Computed values

According to r2SCAN+rVV10 with HSE06 band edges, the point defect Ta$_{\mathrm{i}}$ in Al$_{2}$SbAs (P-4m2) (atomically ordered alloy, growth limit most favourable to defect formation, tantalum chemical potential of -0.44 eV measured from the element) (remark: a lower state may be missing; an unsure finite-size correction; not checked against measurements) has an E$_{form}$ at the VBM (q = +3) of 2.25 eV.